## zircon-type hafnium(IV) silicate, vacant Hf site, net spin 0 μB at charge -2 and 1 μB at charge -3
DD-r2SCAN results
remark: a lower electronic state was found; one charge is never the lowest (negative U); such values missed their lab check
vertical emission energy for radiative capture of an electron by the defect in charge state -2: 0.62 eV
E$_{abs}$ for hole photoemission to the valence band from q = -2 (vertical): 7.96 eV

## monoclinic HfO2 (space group P21/c), F on O's site next to interstitial H, on the O site with 3 Hf neighbours at a mean 2.08 Å, net spin 1 μB at charge -1 and 0 μB at charge -2, in a metastable form at charge -2
HISS results
remark: one charge is never the lowest (negative U); the host also self-traps holes; such values missed their lab check
vertical emission energy for radiative capture of a hole by the defect in charge state -2: 5.59 eV

## InGaZnO$_4$ (indium gallium zinc oxide) (space group P2/m), vacancy–Al complex (Va$_\text{O}$–Al$_\text{Zn}$), with its cations ordered, on the O site with 2 Ga + 2 Zn neighbours at a mean 2.03 Å, net spin 1 μB at charge +2 and 0 μB at charge +1, in a metastable form at charge +2
r²SCAN results
remark: one charge is never the lowest (negative U); the pair isn't bound at some charges; such energies were too low in their lab check
vertical emission energy for radiative capture of an electron by the defect in charge state +2: 0.11 eV
E$_{abs}$ for hole photoemission to the valence band from q = +2 (vertical): 1.68 eV

## alpha-quartz silicon(IV) oxide, Pd substituting for Si, net spin 2 μB at charge 0 and 1 μB at charge -1, in a metastable form at charge -1
HSE results
remark: the spin is unsure; a lower state was found; such energies were too low in their lab check
vertical emission energy for radiative capture of an electron by the defect in charge state 0: 3.74 eV
vertical electron photoionization energy of the defect in charge state -1: 5.99 eV
vertical emission energy for radiative capture of a hole by the defect in charge state -1: 1.83 eV
E$_{abs}$ for hole photoemission to the valence band from q = 0 (vertical): 4.08 eV